Q: What does r2SCAN+rVV10 give for a sheet of Po2Bi2S (space group R-3m) (2 layers)?
A: The theoretical direct band gap is 0.727 eV.

Q: What does GGA-PBEsol give for AlBPSb (space group P3m1, trigonal)?
A: The elastic stiffness c44 is 40.97 GPa, the VRH Poisson's ratio is 0.237, the longitudinal sound velocity vl (polycrystalline) is 6.417 km s⁻¹, the S-wave velocity of the polycrystalline material is 3.766 km s⁻¹ and the θD^el is 463.1 K.

Task: estimate the r²SCAN result for Ni substituting for Al in LaGa6Al (space group P4/mmm) (1 in 4).
Answer: DOS within ~0.4 eV of EF 0.334 states/eV per atom

Task: estimate the r²SCAN result for a neutral Al vacancy (site 1 of 6) in Al6P3As2Sb (space group Cm) (36-atom cell, from the pure elements).
Answer: formation enthalpy 3.76 eV

Q: What does r²SCAN give for P substituting for N (site 3 of 7) in ScGa3Al3N7 (space group Cm) (1 in 21) (remark: doubtful: the cell isn't fully relaxed)?
A: The substitution energy is 3.12 eV.

Task: estimate the HISS result for Pt_Ir in Hf2TaIr (space group P4/mmm, tetragonal) (sublattice concentration 1/8).
Answer: DOS within ~0.4 eV of EF 0.572 states/eV per atom

Q: What does PBEsol+DMFT give for As_Si in nickel orthosilicate (Ni2SiO4) (space group Fd-3m, cubic) (sublattice concentration 1/8)?
A: The max. long-lived d moment (PM state) is 1.881 μB and the maximum instantaneous local moment of a d shell is 1.912 μB.

Task: estimate the PET-OMat-S (machine-learned potential) result for KAlSe2 (space group C2/c, monoclinic).
Answer: ΔEf -1.15 eV per atom

Task: estimate the HSE12s result for the CrCuAl(1 1 0) surface (space group P4/nmm, tetragonal) (8.3 Å thick).
Answer: theoretical bandgap energy 0.00 eV

Q: What does PET-OMAD-S (machine-learned potential) give for LaAg5Zn7 (space group C2, monoclinic)?
A: The lowest zone-center optical phonon frequency (negative if imaginary) is -32.74 cm⁻¹.

Task: estimate the r²SCAN result for the ThCu2P2(11-20) surface (space group P-3m1, trigonal) (4.0 Å thick).
Answer: electron affinity χ 2.76 eV

Q: What does MS0 give for In_Si in LaAu6Si2 (space group P4/mmm, tetragonal) (sublattice concentration 1/8)?
A: The DOS within ~0.4 eV of EF is 0.332 states/eV per atom.

Q: What does r²SCAN give for the HfRhSi(0 0 1) surface (space group Pnma, orthorhombic) (11.1 Å thick)?
A: The DOS within ~0.2 eV of EF is 0.736 states/eV per atom.

Q: What does HSE give for the Ba3Ag2Sn2(0 1 0) surface (space group C2/m, monoclinic) (9.9 Å thick)?
A: The DOS within ~0.2 eV of EF is 0.478 states/eV per atom.

Q: What does HSE12s give for the D019 Ni3In(0001) surface (6.2 Å thick) (remark: doubtful)?
A: The DOS spin polarization near EF is 33.79 %.

Task: estimate the rev-vdW-DF2 result for a sheet of Ga4Se3S (space group Cm, monoclinic) (N = 2 layers).
Answer: theoretical bandgap energy 1.49 eV

Task: estimate the r²SCAN result for a neutral In interstitial in In4GaAl2As7 (space group R3m) (42-atom cell, from the pure elements) (remark: doubtful).
Answer: formation enthalpy 2.60 eV

Q: What does HSEsol+SOC give for W_Ta in Zr3Ta2C5 (space group C2/m, monoclinic) (sublattice concentration 1/6)?
A: The DOS within ~0.4 eV of EF is 0.230 states/eV per atom.

Task: estimate the vdW-DF2 result for Hf substituting for Ti (14-fold site) in Ti2Sn (space group P63/mmc) (1 in 24) (remark: doubtful: it includes the strain energy of another functional's geometry).
Answer: substitution energy 0.06 eV

Task: estimate the PBEsol+DMFT result for FePt2Ni (space group P4/mmm, tetragonal).
Answer: max. long-lived d moment (PM state) 2.818 μB and maximum instantaneous local moment of a d shell 2.982 μB

Q: What does PET-OMat-S (machine-learned potential) give for the BaCaSb(1 0 0) surface (space group P4/nmm, tetragonal) (12.3 Å thick)?
A: The surface energy per unit area is 0.38 J/m^2.

Q: What does r²SCAN give for In_Si in Zn2SnSiP4 (space group I-4, tetragonal) (sublattice concentration 1/5)?
A: The unit-cell parameter a is 5.535 Å, the lattice parameter c is 10.99 Å, the average nearest-neighbor distance at the 4-coordinate dopant site is 2.516 Å and the atomic volume change ΔΩ/Ω0 is 1.693 %.

Task: estimate the r²SCAN result for the Mg5La6Ag(1 0 0) surface (space group Cmmm, orthorhombic) (8.2 Å thick).
Answer: DOS within ~0.2 eV of EF 1.054 states/eV per atom

Q: What does vdW-DF-cx give for Cd3ZnTe4 (space group I-42m, tetragonal)?
A: The atomic volume is 33.4 A^3/atom.

Task: estimate the Stillinger-Weber (force field) result for Cd2ZnSSe2 (space group P3m1, trigonal).
Answer: atomic volume 25.0 A^3/atom

Q: What does r2SCAN+D3(BJ) give for the YPdGa2(0 1 0) surface (space group Cmcm, orthorhombic) (5.0 Å thick)?
A: The DOS within ~0.2 eV of EF is 0.653 states/eV per atom.

Q: What does GGA-PBEsol give for Pb3Sn2SSe4 (space group I4/mmm, tetragonal)?
A: The ΔEf is -0.50 eV per atom.

Q: What does HSE give for Hf substituting for Te in α-TeO2 (space group P41212) (1 in 8)?
A: The theoretical largest Eg near the Fermi energy is 3.898 eV and the theoretical energy gap between occupied and unoccupied states is 3.898 eV.
When undoped TeO2 (α, P41212) is measured, the optical gap is 3.75 eV.

Q: What does r²SCAN give for Nb18AlB35 (space group R3m, rhombohedral)?
A: The unit-cell parameter a is 9.394 Å and the lattice parameter c is 19.98 Å.

Q: What does DFT-LDA give for HgZn3Se4 (space group P3m1, trigonal) (remark: doubtful: it includes the strain energy of another functional's geometry)?
A: The ΔEf is -0.51 eV per atom.

Q: What does HSE give for a (10-10) film of Sr2Cu3Al6 (about 13 Å thick (on the ordered crystal's own axes))?
A: The DOS within ~0.2 eV of EF is 0.266 states/eV per atom.

Q: What does vdW-DF-C09 give for the (100) surface of Cu2NiAsS4 (space group I-42m) (7.8 Å film)?
A: The workfunction is 5.05 eV.